{"compound": "HgZn2S3", "space_group": "Fdd2", "method": "r²SCAN, on the structure from r²SCANh, of the electrons alone, at long wavelengths", "refractive index n (r2SCAN)": 2.525, "optical birefringence from the r2SCAN functional": 0.025}
{"compound": "Ca3WO6", "space_group": "P21/c", "method": "r²SCAN, on the structure from r²SCANh, of the electrons alone, at long wavelengths", "refractive index n (r2SCAN)": 2.009, "optical birefringence from the r2SCAN functional": 0.038}
{"compound": "sodium trititanate (Na2Ti3O7)", "space_group": "#11", "method": "r²SCAN, on the structure from r²SCANh, of the electrons alone, at long wavelengths", "refractive index n (r2SCAN)": 2.040, "optical birefringence from the r2SCAN functional": 0.262}
{"compound": "GaLiGe2Te6", "space_group": "#9", "method": "r²SCAN, on the structure from HSEsol, of the electrons alone, at long wavelengths", "refractive index n (r2SCAN)": 2.998, "optical birefringence from the r2SCAN functional": 0.163}